When the formation of COOH* and H* from HCOOH* on the Ru(10-15) slab with EtCp preadsorbed at a surface density of 1.8 nm⁻² (1.69 nm² cell) is calculated with r2SCAN+rVV10//rev-vdW-DF2 (remark: the same calculation in rev-vdW-DF2 missed its lab check on clean surfaces' barriers; an adsorbed state may be short-lived; the saddle is mainly another motion than the bond's breaking), the activation barrier from the adsorbed reactant is 0.16 eV.